Q: What does r2SCAN+D3(BJ) give for MoNbS3Se (P1)?
A: The lattice constant a is 3.293 Å, the lattice constant b is 5.705 Å, the lattice constant c is 6.386 Å, the density is 5.271 g/cm³, the mean distance to the nearest neighbour is 2.438 Å and the mean distance from Mo to its 6 nearest neighbours is 2.456 Å.

Q: What does DFT (PBEsol) give for a (010) slab of HfMoO8V2 (Cmm2) (10.0 Å film)?
A: The work function is 4.83 eV.

Task: estimate the TASK result for neutral V_I in Br5Cs2IZr (I4mm) (36-atom cell).
Answer: net spin moment of the cell 0.993 μB and largest spin moment on one atom 0.597 μB

Q: What does HSE06 hybrid DFT give for a (11-20) slab of ordered Ba0.8Ca0.2Te (R-3m) (9.6 Å film)?
A: The ionization energy is 4.55 eV.